Simulation summary

According to r2SCAN, against HSE06's band edges, Cu(Zn) in AlZnAsS (Pmn2₁, No. 31) has a Cu acceptor level above the valence band maximum of 0.70 eV and an ionization energy of the deepest defect level, measured from the nearer band edge of 0.70 eV.